Relaxed structures from a DFT study of the gas-phase oxidative addition MoI4 + H2O → MoH(OH)I4

They can include metastable forms and fragments. Learned potentials proposed many of the starting structures.

A free molecule (2 H, 4 I, 1 Mo and 1 O atoms, singlet), relaxed in ωB97X-D3(BJ):
8
pbc="F F F"
Mo -0.22 0.01 -0.206
H 0.811 -1.194 -0.564
I 1.984 -0.394 1.289
I -1.515 -2.166 -0.19
I 1.544 0.54 -2.137
I -1.785 1.44 -1.679
O -0.669 0.93 1.335
H -0.151 0.834 2.151

The reactants' complex (2 H, 4 I, 1 Mo and 1 O atoms, triplet), relaxed in ωB97X-D3(BJ):
8
pbc="F F F"
Mo -0.332 0.619 0.271
I 2.093 1.416 -0.08
I -0.915 -0.446 2.511
I -1.815 0.047 -1.757
I -1.335 2.934 0.723
O 0.598 -1.442 -0.219
H 0.169 -1.803 -1.012
H 1.537 -1.326 -0.436
